First-principles data

| crystal | space group | system | theory | result |
|---|---|---|---|---|
| ScTi₂N₃ | Immm, no. 71 | (010)-oriented surface, 4.3 Å thin film | LDA | density of states N(E) averaged over approximately EF ± 0.2 eV 0.483 states/eV per atom |
| IrRhNi₂Al₄ | R3̄m, no. 166 | - | r²SCAN+rVV10 | E_f -0.8 eV atom⁻¹ |